PBE run on LiCo3Fe3Ge4 in R3m, +1% biaxial strain in the (11-20) plane, other dimensions held finished: near-Fermi-level density of states (DOS, window half-width ≈ 0.4 eV) = 0.862 states/eV per atom, spin polarization near the Fermi level = -34.76 %, largest on-site spin moment = 1.955 Bohr magnetons, E(ε) − E(0) = 2.692 meV/atom, direction-averaged in-plane stress σip (positive for tension) = 3.337 GPa
PBE run on WSn3S7Se, free-standing 2D crystal finished: near-Fermi-level density of states (DOS, window half-width ≈ 0.2 eV) = 0.364 states/eV per atom, average in-plane Young's modulus of the sheet = 56.56 N/m
AM05 run on zirconium(IV) silicate in P2, no. 3 finished: average electron effective mass = 1.80 m_e
HSE06 run on ordered LiI0.5Br0.5 in P4/mmm, no. 123 finished: computed energy band gap = 5.48 eV
r2SCAN run on ScTaFeCo in P4mm, no. 99 finished: magnetic moment = 0.28 μ_B/atom
PBE run on HfCSi in Fdd2, no. 43, at 1.5 GPa finished: lattice parameter along the a axis = 5.704 angstrom, lattice constant c = 8.194 angstrom, volumetric mass density = 8.724 g/cm^3, average nearest-neighbour interatomic distance = 2.025 angstrom
EAM (force field) run on Fe4PtNi3 in Cmmm, no. 65, +1% uniaxial strain along [010] finished: volume = 11.5 Å^3/atom
PBE run on Mg4HfSiO8 in C2/m, no. 12 finished: average electron effective mass = 0.42 m_e
PBE run on ordered CsPbBr1.5I1.5 in Pmmm, no. 47, at 2 GPa finished: average electron effective mass = 0.12 m_e
PBE run on MnHgSe2 in Cm, no. 8, +2% uniaxial strain along [001] finished: lattice parameter along the a axis = 7.369 angstrom, unit-cell edge length b = 4.267 angstrom, lattice constant c = 7.529 angstrom, volumetric mass density = 6.190 g/cm^3, average nearest-neighbour interatomic distance = 2.572 angstrom, shortest Mn–neighbor distance in the first coordination shell = 2.530 angstrom
PBE+D3 run on half-Heusler lithium zinc arsenide in F-43m, no. 216 (remark: doubtful: it includes the strain energy of another functional's geometry) finished: formation energy = -0.57 eV atom⁻¹
r2SCAN run on Co5Pd in Cm, no. 8, spins ferromagnetic (remark: doubtful: it includes the strain energy of another functional's geometry) finished: formation energy = 0.05 eV atom⁻¹